First-principles data

non-crystalline SiO₂ with 1 mol of OH per 6 mol of Si (simulation cell Si₃₆O₇₅H₆), reaction Si-OH + H2 → Si-H + H2O of one molecule with one Si-OH bond, at one 1.62 Å bond picked for a low transition state, with the attacked Si bonded to 4 O, and the leaving O to 1 H and 1 Si at an angle of 114° to the bond / r²SCAN+rVV10 (remark: the glass is a bond-switching model; the highest of 2 saddles) / ZPE(TS) − ZPE(free gas) − ZPE(empty glass) 0.13 eV
4H-SiC (space group P6₃mc, no. 186), carbon interstitial (Cᵢ), 4H polytype, charge +1, spin 1/2, about C1 symmetry / PBEsol on HSE06 geometries / net spin magnetization summed over all C sites 0.80 electrons / net spin magnetization summed over all Si sites 0.20 electrons